DFT results

At the rev-vdW-DF2 level, CH3CHC on Rh(100) shows a nearest surface Rh distance from adsorbate C of 2.10 Å, a longest C–C bond in the adsorbed species of 1.51 Å and an intra-adsorbate C–H bond length of 1.10 Å.